Computed values

Q: What does DFT-r2SCAN give for GeRuO4 (P2_1/m)?
A: The volume is 9.9 Å³ per atom.